First-principles data

Q: What does OFR2 give for CuAu-I-type MnPd (remark: not the ground state)?
A: The density of states within about 0.2 eV of the Fermi level is 0.345 states/eV per atom, the spin polarisation near the Fermi level is -29.63 % and the largest spin moment on one atom is 4.012 μB.
In experiments on MnPd (CuAuI type, P4/mmm), the ordered moment is 4.4 μB (for Mn, 298 K, neutron diffraction).

Q: What does DFT-LDA give for KInGe2O6 in C2/c?
A: The calculated band gap is 2.68 eV.